DFT results

Task: estimate the CAM-B3LYP result for CdMgLi2N2 (R3m, #160) (lattice parameters set to Li2MgZnN2 values).
Answer: theoretical VBM–CBM gap 5.2 eV